- gaseous MnI(CO)3⁻, doublet, anion of: tricarbonyliodomanganese: ωB97X-D3(BJ) Mn-I distance 2.555 Å, shortest Mn-C distance (center to ligand) 1.771 Å, longest Mn-C distance (center to ligand) 1.799 Å, smallest C-Mn-C angle 90 degrees, largest C-Mn-C angle 101 degrees, smallest C-Mn-I angle 117 degrees